Computed values

According to evGW@r2SCAN, orthorhombic CdZnTe$_2$ [Pmm2] (-2% biaxial strain in the (001) plane) has a theoretical minimum direct band gap of 2.009 eV.
According to r2SCAN+SOC, BeCuGaS3 [Cm] (on the lattice of BeCuGaSe3) has a theoretical minimum direct band gap of 0.898 eV.
At the HSE06 level, triclinic GeB$_2$ZrS$_3$O$_3$ [P1] shows a theoretical minimum direct band gap of 3.216 eV, a Hill shear modulus of 19.90 GPa, an isotropic Young's modulus in the Voigt–Reuss–Hill (VRH) scheme of 52.06 GPa, a polycrystalline Poisson's ratio ν (Hill average) of 0.308, a polycrystalline P-wave velocity of 4.811 km/s and a polycrystalline shear wave velocity of 2.535 km/s.
According to r2SCAN, orthorhombic chromium disilicide (CrSi$_2$) [Fddd] (+1% biaxial strain in the (001) plane) (remark: doubtful: the gap is so narrow that the bands may be crossed or inverted) has a theoretical minimum direct band gap of 0.594 eV. As measured, unstrained CrSi2 (P6222) has a smallest direct gap of 0.67 eV (optical absorption).
At the HSE06 level, Ag2InAlS2Se2 [C2] shows a theoretical minimum direct band gap of 1.953 eV.
According to LDA+SOC, In2AlP2As [P3m1] (+1% biaxial strain in the (0001) plane, other dimensions held) has a theoretical minimum direct band gap of 0.650 eV.
At the DD-RSH-CAM level, monoclinic Zn$_4$SeS$_2$Te [Cm] (+2.4% uniaxial strain along [100]) shows a theoretical minimum direct band gap of 1.985 eV.
According to HSE06, GaAlN2 [R-3m] (at 6 GPa) has a theoretical minimum direct band gap of 4.174 eV.
According to GW (G₀W₀@r2SCAN), rhombohedral NaLaIn2I6 [R3] has a theoretical minimum direct band gap of 4.459 eV.
At the optB86b-vdW level, Cs6Te2SeS [P3] shows a theoretical minimum direct band gap of 1.774 eV.
According to TASK, Ba2Sc2O5 [C2/m] (on the lattice of Ba2In2O5) has a theoretical minimum direct band gap of 5.352 eV.
At the DD-r2SCANH level, orthorhombic Ba$_2$MgO$_3$ [Immm] shows a theoretical minimum direct band gap of 4.330 eV.